{"formula": "Pd15Cu4Au", "sg": "P4/mmm", "xc": "DFT-r2SCAN", "reflectance (450 nm) [%]": 64, "reflectance (550 nm) [%]": 67, "reflectance (633 nm) [%]": 69, "reflectance (650 nm) [%]": 69}
{"formula": "Ti3GaC", "sg": "P2/m", "xc": "DFT-r2SCAN", "reflectance (450 nm) [%]": 49, "reflectance (550 nm) [%]": 50, "reflectance (633 nm) [%]": 51, "reflectance (650 nm) [%]": 51}
{"formula": "SrCa2Ge4", "sg": "Immm", "xc": "DFT-r2SCAN", "reflectance (450 nm) [%]": 44, "reflectance (550 nm) [%]": 36, "reflectance (633 nm) [%]": 32, "reflectance (650 nm) [%]": 30}
{"formula": "Sc5Co4Si10", "sg": "P4/mbm", "xc": "DFT-r2SCAN", "reflectance (450 nm) [%]": 47, "reflectance (550 nm) [%]": 47, "reflectance (633 nm) [%]": 51, "reflectance (650 nm) [%]": 52}